GaN, manganese–vacancy defect pair (Mn_{Ga}–v_{Ga}), charge 0, spin 5/2, about Cs symmetry, nucleus: Mn with 4 N at 1.72 to 1.98 Å, part of the defect and with the most spin / PBEsol on HSE06 geometries (remark: not checked against measurements; may be spin-contaminated; not a gapped ground state in this method) / quadrupole coupling eQVzz/h of ⁵⁵Mn 58.3 MHz
anatase TiO2 (I41/amd), Mn on Ti's site, charge -2, spin 5/2, about D2d symmetry, nucleus: Mn with 6 O at 2.05 to 2.19 Å, part of the defect and with the most spin / PBEsol on HSE06 geometries (remark: not checked against measurements) / quadrupole coupling eQVzz/h of ⁵⁵Mn 10.4 MHz
cubic Y2O3 (Ia-3), Mn on Y's site, charge -1, spin 5/2, on the Y site with 6 O at a mean 2.28 Å, about S6 symmetry, nucleus: Mn with 6 O at 2.30 Å, part of the defect and with the most spin / r2SCAN on HSE06 geometries (remark: not checked against measurements) / quadrupole coupling eQVzz/h of ⁵⁵Mn 28.6 MHz